First-principles data

Q: What does PBE give for monoclinic ordered Sc0.5In0.25Al0.25N (No. 10) (-1.5% biaxial strain in the (001) plane)?
A: The calculated minimum direct band gap is 1.418 eV.

Task: estimate the r2SCAN result for tetragonal ordered Cd0.5Hg0.5Se (No. 115).
Answer: lowest ω_opt(Γ) (< 0 if imaginary) 23.99 cm-1